First-principles data

crystal	space group	theory	result
monoclinic ScInGaN3	Cm, #8	PBEsol	average distance from Ga to its 5 nearest neighbors 2.141 Å
monoclinic Zn6Al3GaO12	Pm, #6	PBE	average distance from Ga to its 5 nearest neighbors 1.929 Å; average distance from Al to its 5 nearest neighbors 1.981 Å
monoclinic Ga2HfMoO8	Cm, #8	r2SCAN	average distance from Ga to its 5 nearest neighbors 1.961 Å